DFT results

Task: estimate the HSE06 result for Si replacing Al (site 2 of 3) in ordered In0.5Al0.5N (Cm, no. 8) (substitution level 1/8).
Answer: ΔE_sub 2.02 eV

Task: estimate the optB88-vdW result for Pb replacing In in Pd7In (Fm-3m, no. 225) (substitution level 1/4) (remark: doubtful: it includes the strain energy of another functional's geometry).
Answer: ΔE_sub 1.18 eV

Task: estimate the HSE06 result for As replacing Te (next to 2 Ba and 2 La) in BaLa2Te4 (Cmcm, no. 63) (substitution level 1/16).
Answer: ΔE_sub 2.08 eV

Task: estimate the PBEsol result for Cd substituting for Ag in AgCuFe2O4 (P-6m2) (1 in 4) (remark: doubtful: it relaxed to a cell whose proportions differ from the given one's by over 8%).
Answer: ΔE_sub -0.48 eV